DFT results

aqueous [WOF4(OH)]²⁻, octahedral, doublet / ωB97M-V/SMD//B3LYP-D4 with no outer waters / highest occupied MO energy -7.076 eV / orbital energy of the possibly diffuse LUMO 1.085 eV / solvation energy ΔE_solv in implicit solvent -862.8 kJ/mol / μ (center-of-mass origin) 3.01 D
aqueous [Cr(C₆H₅O₂)(H₂O)₄]²⁺ ion, octahedral, quartet, ligand bound by 1 phenolic O and 1 phenolic OH, protonated at coordinated phenolic O; ligand, in any protonation state: catecholate / ωB97M-V/SMD//B3LYP-D4 with no outer waters / highest occupied MO energy -8.424 eV / orbital energy of the possibly diffuse LUMO -0.147 eV / solvation energy ΔE_solv in implicit solvent -916.4 kJ/mol / μ (center-of-mass origin) 16.80 D
[WOF₄(H₂O)]⁻ in aqueous solution, distorted octahedral, S = 1/2 / ωB97M-V/SMD//B3LYP-D4 with no outer waters / highest occupied MO energy -7.408 eV / orbital energy of the possibly diffuse LUMO 0.905 eV / solvation energy ΔE_solv in implicit solvent -274.1 kJ/mol / μ (center-of-mass origin) 6.27 D
aqueous [Ni(C2H3O2)3(H2O)3]⁻, octahedral, triplet, ligand bound by 3 carboxyl O; ligand, in any protonation state: acetate / ωB97M-V/SMD//B3LYP-D4 with no outer waters / highest occupied MO energy -9.523 eV / orbital energy of the possibly diffuse LUMO 0.807 eV / solvation energy ΔE_solv in implicit solvent -262.8 kJ/mol / μ (center-of-mass origin) 3.16 D
aqueous [Mn(C₂H₈N₂)₂(H₂O)₂]²⁺ ion, octahedral, sextet, ligand bound by 4 amine N; ligand, in any protonation state: ethylenediamine / ωB97M-V/SMD//B3LYP-D4 with no outer waters / highest occupied MO energy -8.394 eV / orbital energy of the possibly diffuse LUMO 0.610 eV / solvation energy ΔE_solv in implicit solvent -768.3 kJ/mol / μ (center-of-mass origin) 2.06 D
aqueous [Co(C6H18N4)(H2O)2]²⁺, octahedral, quartet, ligand bound by 4 amine N; ligand, in any protonation state: triethylenetetramine / ωB97M-V/SMD//B3LYP-D4 with no outer waters / highest occupied MO energy -9.016 eV / orbital energy of the possibly diffuse LUMO 0.659 eV / solvation energy ΔE_solv in implicit solvent -768.2 kJ/mol / μ (center-of-mass origin) 3.02 D
[Mo(C₂H₆O₇P₂)(H₂O)₄]+ in aqueous media, octahedral, quartet, ligand bound by 2 phosphoryl O, protonated at alcohol O and phosphoryl O ×2; ligand, in any protonation state: 1-hydroxyethane-1,1-diphosphonate / ωB97M-V/SMD//B3LYP-D4 with no outer waters / highest occupied MO energy -8.845 eV / orbital energy of the possibly diffuse LUMO 0.464 eV / solvation energy ΔE_solv in implicit solvent -438.5 kJ/mol / μ (center-of-mass origin) 22.87 D
[Ce(C₄H₄O₆)(OH)(H₂O)₅](aq), distorted pentagonal bipyramidal, doublet, ligand bound by 1 carboxyl O, protonated at alcohol O ×2; ligand, in any protonation state: L-tartrate / ωB97M-V/SMD//B3LYP-D4 with no outer waters / highest occupied MO energy -8.441 eV / orbital energy of the possibly diffuse LUMO 0.424 eV / solvation energy ΔE_solv in implicit solvent -325.3 kJ/mol / total dipole μ_tot 22.56 D
[Cu(C₄H₂O₄)(H₂O)₂]⁻ in aqueous solution, T-shaped, singlet, ligand bound by 1 carboxyl O; ligand, in any protonation state: maleate / ωB97M-V/SMD//B3LYP-D4 with no outer waters / highest occupied MO energy -8.450 eV / orbital energy of the possibly diffuse LUMO 0.638 eV / solvation energy ΔE_solv in implicit solvent -382.1 kJ/mol / μ (center-of-mass origin) 17.89 D
[La(C₄H₃O₆)(H₂O)₆](aq), tricapped trigonal prismatic, singlet, ligand bound by 1 alcohol O, 1 alcohol OH and 1 carboxyl O, protonated at coordinated alcohol O; ligand, in any protonation state: L-tartrate / ωB97M-V/SMD//B3LYP-D4 with no outer waters / highest occupied MO energy -8.823 eV / orbital energy of the possibly diffuse LUMO 0.362 eV / solvation energy ΔE_solv in implicit solvent -541.2 kJ/mol / total dipole μ_tot 41.77 D
[Ca(C₂O₄)(OH)(H₂O)₆]⁻ in aqueous solution, distorted dodecahedral, singlet, ligand bound by 1 carboxyl O; ligand, in any protonation state: oxalate / ωB97M-V/SMD//B3LYP-D4 with no outer waters / highest occupied MO energy -9.203 eV / orbital energy of the possibly diffuse LUMO 0.586 eV / solvation energy ΔE_solv in implicit solvent -393.2 kJ/mol / μ (center-of-mass origin) 23.12 D
[VF₂(OH)₂(H₂O)₂]⁻ in aqueous solution, triplet distorted-octahedral complex / ωB97M-V/SMD//B3LYP-D4 with no outer waters / highest occupied MO energy -8.131 eV / orbital energy of the possibly diffuse LUMO 0.722 eV / solvation energy ΔE_solv in implicit solvent -383.3 kJ/mol / μ (center-of-mass origin) 11.32 D
aqueous [Cd(C6H4O2)2(H2O)2]²⁻, distorted trigonal bipyramidal, singlet, ligand bound by 3 phenolic O; ligand, in any protonation state: catecholate / ωB97M-V/SMD//B3LYP-D4 with no outer waters / highest occupied MO energy -6.842 eV / orbital energy of the possibly diffuse LUMO 0.810 eV / solvation energy ΔE_solv in implicit solvent -695.9 kJ/mol / μ (center-of-mass origin) 4.80 D
[Pd(C₂H₃O₂)(OH)(H₂O)₂](aq), square planar, singlet, ligand bound by 1 carboxyl O; ligand, in any protonation state: acetate / ωB97M-V/SMD//B3LYP-D4 with no outer waters / highest occupied MO energy -9.541 eV / orbital energy of the possibly diffuse LUMO 0.166 eV / solvation energy ΔE_solv in implicit solvent -108.4 kJ/mol / total dipole μ_tot 6.74 D